With r2SCAN+rVV10, we obtain for InGa2O4F (R3m) a total magnetic moment per atom of 0.00 μ_B/atom. Calculations on Hf9N8Te8 (Pmm2) with r²SCAN yield a total magnetic moment per atom of 0.00 μ_B/atom.